r2SCAN+D3(BJ) predicts that Mg2Hg4Se5S (Cm, No. 8) (remark: doubtful: it includes the strain energy of another functional's geometry) has a ΔE_mix vs. Cmc21 MgHg2S3 and Cmc21 MgHg2Se3 of -4.719 meV atom⁻¹.